DFT results

CoAgNi4Ga2 in I4/mmm by SevenNet-0 (machine-learned potential) -> V/N 12.3 A^3/atom